{"formula": "Rb₄KNaAs₂", "sg": "No. 187", "case": "same cell size and shape as Rb₄KNaSb₂", "xc": "DFT-PBEsol", "DOS near EF (about ±0.2 eV) [states/eV per atom]": 0.585}
{"formula": "SmAuO₃", "sg": "No. 221", "xc": "DFT-PBEsol", "remark": "doubtful", "DOS near EF (about ±0.2 eV) [states/eV per atom]": 1.799}
{"formula": "SnSiC₂", "sg": "No. 25", "xc": "vdW-DF", "DOS near EF (about ±0.2 eV) [states/eV per atom]": 0.314, "⟨vF⟩ [10⁵ m/s]": 6.226}
{"formula": "Ni₃S", "sg": "No. 12", "case": "+3.6% shear, axes [010] and [100]", "xc": "SCAN+rVV10", "DOS near EF (about ±0.2 eV) [states/eV per atom]": 0.921}
{"formula": "Pt₅Sn₂", "sg": "No. 123", "case": "-1% uniaxial strain parallel to [110]", "xc": "rev-vdW-DF2", "DOS near EF (about ±0.2 eV) [states/eV per atom]": 0.206}
{"formula": "HfTi₄N₅", "sg": "No. 139", "case": "+2.25% uniaxial strain parallel to [110]", "xc": "r2SCAN+SOC", "DOS near EF (about ±0.2 eV) [states/eV per atom]": 0.423}
{"formula": "Mg₄TaAg₅", "sg": "No. 123", "xc": "DFT-r2SCAN", "DOS near EF (about ±0.2 eV) [states/eV per atom]": 0.396}
{"formula": "NbMnFe", "sg": "Imma", "case": "+2% uniaxial strain along [100]", "xc": "SOGGA", "DOS near EF (about ±0.2 eV) [states/eV per atom]": 1.328}
{"formula": "TiCo₃Ni₂", "sg": "No. 38", "case": "same cell size and shape as FeCo₃Ni₂", "xc": "DFT-r2SCAN", "DOS near EF (about ±0.2 eV) [states/eV per atom]": 0.846, "spin polarization ratio near the Fermi energy [%]": -39.03, "largest local spin magnetic moment μ_spin [Bohr magnetons]": 1.760}
{"formula": "Y₄CdAuZn₂", "sg": "No. 25", "case": "(100) biaxial strain, ε = +2.25%", "xc": "vdW-DF3-opt1", "DOS near EF (about ±0.2 eV) [states/eV per atom]": 0.923}
{"formula": "Pd₄PtSe", "sg": "No. 12", "xc": "MGGAC", "DOS near EF (about ±0.2 eV) [states/eV per atom]": 0.680}
{"formula": "FeB-type manganese monoboride", "sg": "No. 62", "case": "(010) biaxial strain, ε = +1.5%", "xc": "DFT-r2SCAN", "DOS near EF (about ±0.2 eV) [states/eV per atom]": 0.237, "spin polarization ratio near the Fermi energy [%]": -25.82, "largest local spin magnetic moment μ_spin [Bohr magnetons]": 2.333, "strain energy per atom [meV per atom]": 5.732, "⟨σ∥⟩ (tension positive) [GPa]": 7.358}